crystal, case, functional, remark, binding constant expressed as log10 K at 25 °C
the aqueous equilibrium [In(H2O)6]³⁺ + C6H4O2²⁻ ⇌ [In(C6H4O2)(H2O)4]⁺ + 2 H2O, "ligand, in any protonation state: catecholate", DLPNO-CCSD(T)/CBS//B3LYP-D4 plus ωB97M-V/SMD solvation with no outer waters, the same calculation in ωB97M-V/SMD missed its lab check; the method's mean absolute error on like measurements is 9.5 log units, 40.3